Computed values

crystal  space group  system  functional  formation enthalpy [eV]
tetragonal Pt5CdAs  P4/mmm  neutral Pt_i defect, 28-atom cell, μi = μi(pure element)  PBE  1.88
trigonal ordered Ge0.75Sn0.25  P3m1  neutral V_Sn defect (site 2 of 2), supercell of 32 atoms, under germanium-rich conditions  MACE-MPA-0 (machine-learned potential)  0.18
TaSnSe4  P-3m1  neutral Se-on-Sn antisite, 24-atom cell, from the pure elements  PBE+D3(BJ)  1.37
cubic Pt7Au  Fm-3m  neutral V_Au defect, supercell of 32 atoms, under gold-rich conditions  PBEsol  0.48